Calculated properties

Q: What does DFT-r2SCAN give for Ca2Pt2Zn (space group C2/c)?
A: The Drude plasma frequency is 3.31 eV, the root-mean-square Fermi velocity is 5.15 ×10⁵ m/s, the resistivity–mean free path product (ρλ) is 24.7 ×10⁻¹⁶ Ω m², the smallest intraband plasma frequency is 2.67 eV, the Drude plasma energy (maximum over directions) is 4.05 eV and the ρ × λ (best axis) is 17.3 ×10⁻¹⁶ Ω m².

Q: What does DFT-r2SCAN give for MgZn3Ga (space group P21/m)?
A: The Drude plasma frequency is 5.92 eV, the root-mean-square Fermi velocity is 9.98 ×10⁵ m/s, the resistivity–mean free path product (ρλ) is 15.1 ×10⁻¹⁶ Ω m², the smallest intraband plasma frequency is 5.02 eV, the Drude plasma energy (maximum over directions) is 7.15 eV and the ρ × λ (best axis) is 10.7 ×10⁻¹⁶ Ω m².

Task: estimate the DFT-r2SCAN result for TiCoPdAl (space group F-43m).
Answer: Drude plasma frequency 2.41 eV, root-mean-square Fermi velocity 2.80 ×10⁵ m/s and resistivity–mean free path product (ρλ) 26.0 ×10⁻¹⁶ Ω m²

Task: estimate the DFT-r2SCAN result for C₄Fe₅Y₂ (space group Fmmm).
Answer: Drude plasma frequency 2.60 eV, root-mean-square Fermi velocity 2.44 ×10⁵ m/s, resistivity–mean free path product (ρλ) 18.8 ×10⁻¹⁶ Ω m², smallest intraband plasma frequency 2.29 eV, Drude plasma energy (maximum over directions) 2.83 eV and ρ × λ (best axis) 16.1 ×10⁻¹⁶ Ω m²